Computed values

the Os vacancy on the Al-terminated (111) surface of CsCl-type OsAl (bulk-terminated, minimum-surface-energy termination) was studied in r2SCAN + transition-state theory with r2SCAN vibrations (remark: this method missed its lab check on pure metals' adatoms; may depend on the cell's size; uses lower magnetic states in which it wasn't relaxed; this ideal face wouldn't be stable in equilibrium), where its log10 of the single-defect diffusivity in cm² s⁻¹ at 300 °C equals -21.6.